Simulation summary

DFT-HSE06 run on Ti₃SnO₈ (space group P4̄3m), at the lattice parameters of Zr₃SnO₈ (remark: without LO-TO splitting) finished: highest zone-center phonon frequency = 690 cm-1